Computed values

Task: estimate the a mean-field microkinetic model on rev-vdW-DF2 (worse than guessing on published processes) result for Rh(111) surface under thermal ALD of Rh with Rh(CH2CHCH2)(CO)2, O3 and H2 supplied in turn (doses: 10 Pa for 2 s then 100 Pa for 10 s then 100 Pa for 10 s, with 5 s purges) (remark: this model missed its lab check; the model has no sink for the precursor's carbon, so any that stays limits growth; rests on which adsorbates are assumed to crowd each other; the precursor may go on decomposing, so the real window may end far lower; the film may be impure; the window has gaps).
Answer: onset temperature of the ALD window in a scan from 50 to 400 °C 75 °C

Q: What does PBEsol ΔSCF on r2SCAN+rVV10 geometries give for a surface Si atom (bonded to 4 Ni and Si, and to F of the adsorbate; 0.1 Å above the adsorbate-free surface's top heavy atom) beside reacted CF2 (split into CF (on Ni and Si) and F (on Si)) on bare, unpassivated NiSi(010) (space group No. 62, Pnma setting, b shortest) (coverage 0.89 per nm²) (remark: its lab check passed, but had no case like this; the thin slab distorts; the surface is metastable, as it has a lower form; other products may be lower)?
A: The Si 2p3/2 core-level binding energy relative to EF (calibrated against one experimental peak) is 100.11 eV and the silicon 2p3/2 core-electron binding energy shift (ΔCEBE) from the same level in the substrate is 0.34 eV.

Q: What does r2SCAN give for Sr3Ag2 in No. 148 (r2SCAN structure)?
A: The a-axis ρ₀λ figure of merit in the constant-mean-free-path approximation is 34.7 ×10⁻¹⁶ Ω m², the c-axis ρ₀λ figure of merit in the constant-mean-free-path approximation is 25.2 ×10⁻¹⁶ Ω m² and the ρλ (constant λ, from direction-averaged σ) is 30.8 ×10⁻¹⁶ Ω m².

Task: estimate the ωB97M-V/SMD//B3LYP-D4 with 12 explicit outer waters result for aqueous [Zr(C3H2O4)(OH)2(H2O)4] (dodecahedral, singlet, ligand bound by 2 carboxyl O; ligand, in any protonation state: malonate).
Answer: net intrinsic atomic orbital charge of the outer-sphere water molecules 0.05 e

Task: estimate the r2SCAN+rVV10 result for the reaction CuCl2* + PMe3(g) → CuCl2(PMe3)* at the added Cu atom (originally bonded to 3 Cu) on Cu(111) with one atom added on the surface (1.37 nm² cell) (remark: not checked against measurements; a ligand lies nearer to the terrace than to the adatom; a state may be metastable).
Answer: ΔE_uptake of the ligand -1.76 eV

Q: What does r2SCAN give for a Ga atom (bonded to 4 O; 3.60 Å from the defect) at an O vacancy holding one H (charge +1; as H on metal; the missing O was bonded to 1 In and 2 Ga; nearest metals Ga at 1.7 Å, In at 2.0 Å, Ga at 2.8 Å, Ga at 2.9 Å and Ga at 3.3 Å) in amorphous 2:3:1 indium-gallium-zinc oxide (remark: not checked against measurements; a learned potential made the glass; without the cell's charged background, about 0.2 eV higher per unit of positive charge; with the core hole its sign may differ)?
A: The initial-state gallium 1s core-electron binding energy minus its mean value in the film without defects is -0.07 eV and the initial-state ΔBE(Ga 1s) vs. the same atom without the defect is -0.08 eV.

Task: estimate the r2SCAN-D4//PBE0-D3(BJ) result for the gas-phase reaction Nb(OiPr)5 → NbH(OiPr)4 + Me2CO (remark: not checked against measurements).
Answer: reaction enthalpy at 298 K 174.5 kJ mol⁻¹

Task: estimate the r2SCAN+rVV10 result for SiMe3(NEt2) adsorbed on amorphous Si2N2O with 1.7 NH2, 3.4 OH and 3.4 NH per nm² (coverage 0.85 per nm², intact) (remark: one small patch, and a learned potential made the glass; the surface is metastable, as it has a lower form).
Answer: energy cost of deforming the surface to its adsorbed geometry 0.14 eV, ΔE_def of the adsorbate 0.07 eV, interaction energy of the deformed adsorbate and surface -1.03 eV and non-local dispersion part of the adsorption energy -0.50 eV

Q: What does harmonic transition-state theory on optB88-vdW//rev-vdW-DF2 give for the reaction SiF(CH3)2* → SiFCH3* + CH3* on Mo(110) (remark: the same calculation in rev-vdW-DF2 missed its lab check on barriers)?
A: The decadic logarithm of the forward rate coefficient in s⁻¹ at 200 °C is 7.3, the decadic logarithm of the forward rate coefficient in s⁻¹ at 300 °C is 8.3, the decadic logarithm of the forward rate coefficient in s⁻¹ at 400 °C is 9.0 and the log10 kb (s⁻¹ per site, unit coverages) at 300 °C is 6.4.

Q: What does PBE0-D3(BJ)//ωB97X-D3(BJ) give for gaseous AsCl3 (name: arsenic trichloride)?
A: The first vertical ionization energy is 10.64 eV.

Q: What does rev-vdW-DF2 give for a bilayer of α-In2Se3-type In2S3 (fourfold side down) on α-In2Se3-type In2S3 (fourfold side up) sliding from AcBbA BaAcB to AcBbA CbBaC stacking (sites lettered from the bottom, anions in capitals) (remark: not checked against measurements; a layer's own planes slip at some shifts, so it may keep its form only by symmetry)?
A: The lattice constant (fixed at the monolayer value) is 3.891 Å.

Task: estimate the r2SCAN result for Ca-doped wurtzite Al0.75Sc0.25N with 18.8% cation substitution and compensating N vacancies on 6.25% of N sites (stress-free, one quasi-random Al27Sc12Ca9N45 cell, single domain) (remark: not checked against measurements).
Answer: stiffness coefficient C11 199 GPa, stiffness coefficient C12 117 GPa, stiffness coefficient C13 106 GPa, stiffness coefficient C33 149 GPa and stiffness coefficient C44 100 GPa

Q: What does ωB97X-D3(BJ) give for gaseous YCl3(OMe2) (name: trichloro(dimethyl ether)yttrium)?
A: The zero-point energy is 2.328 eV.

Task: estimate the transition-state theory on RPBE with r2SCAN+rVV10's prefactor result for an isolated Ir adatom at an Al-alloyed B-type step edge on Ir(111) (Al in alternate edge sites) (remark: the same calculation in r2SCAN+rVV10 missed its lab check on barriers; the adatom is metastable, as it's lower once it enters or rearranges the surface; the added element's arrangement is assumed; the prefactor is assumed, and may be tenfold off).
Answer: push-out rate per path for descending the step at 25 °C 9.9e+08 s⁻¹, push-out rate per path for descending the step at 100 °C 4.7e+09 s⁻¹, push-out rate per path for descending the step at 250 °C 2.7e+10 s⁻¹ and push-out rate per path for descending the step at 400 °C 7.2e+10 s⁻¹

Q: What does HISS give for Sc on Ga's site next to a vacancy of N in wurtzite GaN in P63mc (net spin 1 μB at charge 0 and 2 μB at charge -1) (remark: the spin is unsure; such values missed their lab check)?
A: The photoluminescence linewidth at 0 K for recombination of a valence-band hole with the defect in charge state -1 is 0.39 eV.

Q: What does transition-state theory on optB88-vdW//r2SCAN+rVV10 give for the reaction C4H9S* + H2 → BuSH + H* at a full inhibitor layer of butanethiol (bound by BuSH → C4H9S* + ½ H2; 5.7 per nm²) on bare Ru(0001) (1.57 nm² cell, gas at 10 Pa) (remark: r2SCAN+rVV10 missed its lab check on layers' densities and losses; a higher saddle may lie on the way; a lower path may exist; the loss may only thin the layer; the saddle may be that of another motion)?
A: The log10 of the net rate per site in s⁻¹ at 150 °C, ignoring competing reactions is -11.8, the log10 of the net rate per site in s⁻¹ at 250 °C, ignoring competing reactions is -7.9, the log10 of the net rate per site in s⁻¹ at 350 °C, ignoring competing reactions is -5.3 and the log10 of the net rate per site in s⁻¹ at 450 °C, ignoring competing reactions is -3.4.

Task: estimate the LAK + Boltzmann transport with a constant mean free path result for Bi7Cu4S12 in No. 12 (r2SCAN structure, axes b < c < a) (remark: the same calculation in r2SCAN missed its lab check; a component's sign depends on the scattering that is assumed; so anisotropic that a polycrystal's value can lie far from the mean).
Answer: low-field ordinary Hall constant at 295 K, averaged over field directions (positive if hole-like) -113 ×10⁻¹⁰ m³/C

Q: What does r2SCAN+rVV10 give for the etch step *HfBr + HBr(g) → *HfBr-Br + H (on 1 O) (HBr splitting its H-Br bond; once the site has reacted with 1 HBr) on bare monoclinic HfO2(-111) (1.31 nm² cell) (remark: other bonds change too; the product isn't quite the equation's)?
A: The zero-point energy correction to the reaction energy, from separated reactants to product is 0.14 eV.

Q: What does ωB97M-V//ωB97X-D3(BJ) give for the gas-phase reaction HfCpCl3 + SiF(OH)(OSiH3)2 → Hf(OSiF(OSiH3)2)Cl3 + CpH (second reactant: a molecular model of a silanol beside a fluoride; surface modeled: silica) (remark: not checked against measurements)?
A: The enthalpy of reaction at 298 K is 9.0 kJ mol⁻¹, the free enthalpy of reaction ΔrG at 100 °C and 1 bar is 22.6 kJ mol⁻¹, the free enthalpy of reaction ΔrG at 200 °C and 1 bar is 26.5 kJ mol⁻¹, the free enthalpy of reaction ΔrG at 300 °C and 1 bar is 30.6 kJ mol⁻¹ and the free enthalpy of reaction ΔrG at 400 °C and 1 bar is 34.7 kJ mol⁻¹.

Q: What does r2SCAN give for t-phase ZrO2 (space group P42/nmc) (clamped to the polar phase's (111) plane at -3% biaxial strain, in its own lowest orientation) (remark: the same calculation in r2SCAN+rVV10 missed its lab check; the tetragonal cell is distorted, and is tetragonal only on average)?
A: The mean strain-clamped static permittivity, electronic plus ionic is 22.2, the out-of-plane static permittivity at fixed strain, fourfold axis about 55° from the film normal is 13.9, the lowest eigenvalue of the clamped static dielectric tensor is 13.5, the ε2^S (static, ε1^S ≤ ε2^S ≤ ε3^S, principal values) is 18.0 and the maximum principal value of the clamped static dielectric tensor (constant strain) is 35.1.

Q: What does PBEsol ΔSCF on r2SCAN geometries give for an O atom (bonded to 2 Al at 1.74 to 1.79 Å and 1 Ru at 2.11 Å; 2.1 Å into the amorphous Al2O3 from the electrode's outer plane) in a stack of amorphous Al2O3 MIM capacitor with Ru(0001) electrodes (remark: atoms' shifts narrowly missed their lab check; one small model of the interface; the stack has a lower, rebuilt form; the shift's zero is unsure by a few tenths of an eV)?
A: The core-level shift (CLS) of O 1s from its mean binding energy in amorphous Al2O3 between 3 and 5.5 Å from the metal is -0.80 eV, the O 1s binding energy shift due to initial-state effects, relative to the mean over O atoms in the amorphous Al2O3 lying 3 to 5.5 Å from the metal is 0.22 eV and the core-hole screening contribution to the O 1s shift with respect to the average line in the amorphous Al2O3 between 3 and 5.5 Å from the metal is -1.02 eV.

Task: estimate the ωB97M(2)//PBE0-D3(BJ) result for the gas-phase reaction ZrCp2Cl2 + H2O → ZrCp2Cl(OH) + HCl (remark: not checked against measurements; the saddle lies below the separated products; the barrier from the reactants' complex may be much higher).
Answer: one-step enthalpic barrier at 298 K, measured from the isolated reactants 29.6 kJ mol⁻¹

Q: What does scalar-relativistic r2SCAN give for an isolated pair of neutral Ne and Fe atoms (lowest electronic state found, spin-unrestricted)?
A: The S² expectation value at an internuclear distance of 1.6 Å is 6.03, the S² expectation value at an internuclear distance of 1.8 Å is 6.03, the S² expectation value at an internuclear distance of 2 Å is 6.02, the S² expectation value at an internuclear distance of 2.2 Å is 6.02, the S² expectation value at an internuclear distance of 2.4 Å is 6.02 and the S² expectation value at an internuclear distance of 2.6 Å is 6.02.

Q: What does transition-state theory on HSE06-D3(BJ)//r2SCAN+rVV10 give for the reaction O-H* + Ru(PhEt)(Et-chd) → O-Ru(PhEt)(Et-chd·H)* (Ru(PhEt)(Et-chd) = (1-ethyl-1,4-cyclohexadiene)(ethylbenzene)ruthenium) at a full inhibitor layer of butylphosphonic acid (bound by BuPO3H2 + OH* → PC4H10O3* + H2O; 3.4 per nm²), less one molecule per cell, on amorphous SiO2 film surface with an areal OH density of 4.1/nm² (1.45 nm² cell, gas at 10 Pa) (remark: not checked against measurements; a spectator ligand has slipped on or left its metal; an unconfirmed saddle; one patch of a glass that a learned potential made; the product can fall back, so it assumes a further step that takes 1 s; the slab has a lower form; with estimated vibrations)?
A: The log10 of the net rate per site in s⁻¹ at 150 °C, ignoring competing reactions is -29.3, the log10 of the net rate per site in s⁻¹ at 250 °C, ignoring competing reactions is -26.9 and the log10 of the net rate per site in s⁻¹ at 350 °C, ignoring competing reactions is -25.2.